HSE06 ΔSCF on r2SCAN geometries run on cubic InP (F-43m, No. 216), In self-interstitial (In(i)), charge +1, atom: In with 4 P at 2.53 to 2.69 Å and 1 In at 3.09 Å, bonded to the defect's own In (remark: such values missed their lab check, which had only other elements; one k-point can split like atoms by about 0.3 eV) finished: ΔE_B(In 3d) relative to the perfect crystal = 0.40 eV
transition-state theory on r2SCAN+rVV10 run on bare TiN(100), reaction [C5H4N]* + Ru(tmm)(CO)3 → [C5H4N]Ru(tmm)(CO)2* + CO (Ru(tmm)(CO)3 = tricarbonyl(trimethylenemethane)ruthenium) at a full inhibitor layer of pyridine (bound by pyridine → C5H4N* + ½ H2; 4.5 per nm²), less one molecule per cell,, 1.78 nm² cell, gas at 10 Pa (remark: not checked against measurements; from a constrained structure, not a true saddle; with estimated vibrations) finished: lg(A/s⁻¹) for the forward reaction of the adsorbed reactant, T = 250 °C = 11.3, lg(k/s⁻¹) for the reaction starting from the adsorbed state, 250 °C = -33.5
harmonic transition-state theory on r2SCAN+rVV10//rev-vdW-DF2 run on Al(CH3)Cl2* dissociation to Al(CH3)Cl* + Cl* at the (111) surface of copper (remark: the same calculation in rev-vdW-DF2 missed its lab check on barriers) finished: base-10 logarithm of the forward reaction rate constant in s⁻¹ at 200 °C = 10.4, base-10 logarithm of the forward reaction rate constant in s⁻¹ at 300 °C = 10.8, base-10 logarithm of the forward reaction rate constant in s⁻¹ at 400 °C = 11.2, lg(k_rev/s⁻¹) at 300 °C, site-normalised, unit coverages = 11.6, log10 of the fraction of gas-phase collisions with the surface that lead to reaction at 300 °C = 0.0
CCSD(T)//PBE0-D3(BJ) run on gas-phase reaction InMe2(iPr) → InMe2 + iPr (remark: not checked against measurements) finished: BDE at 298 K = 230.1 kJ mol⁻¹